First-principles data

* short-circuited TiN(111)/Hf0.5Zr0.5O2(001)/TiN(111) capacitor with a polar Pca2_1 film and Ti-terminated electrodes, 8 cation planes thick, ordered alloy, rock-salt TiN strained to fit the film, single domain, polarization counted from cubic fluorite, with Sn in place of all the outermost cations at its top interface: RPBE on r2SCAN+rVV10 geometries (remark: not checked against measurements; an interface reacted) difference in electron barrier height averaged over both contacts (upward minus downward polarisation) -0.21 eV, energy difference between polarization states (up minus down) -1.17 J/m²